Calculated properties

Calculations on interstitial H next to interstitial H in monoclinic HfO2 in P21/c (charge 0, C1 symmetry, atom: one of the defect's two H, with 1 H and 1 Hf as neighbours) with DFT-r2SCAN yield a H-H-Hf angle of 75 °.